First-principles data

[r2SCAN+rVV10] C11H14N2O2 in C2/c, monoclinic: C11 = 27.5 GPa, C12 = 12.1 GPa, C13 = 7.3 GPa, C22 = 25.3 GPa, C23 = 9.9 GPa, C33 = 30.1 GPa